Simulation summary

Compound, Space group, Functional, Remark, Result
tetragonal LiBiZr₂O₆, #123, MACE-MPA-0+D3(BJ) (machine-learned potential), without LO-TO splitting, maximum zone-center phonon frequency (no LO-TO splitting) 791 1/cm
yttrium hafnate pyrochlore, -, HSE06, -, calculated E_g^dir 4.955 eV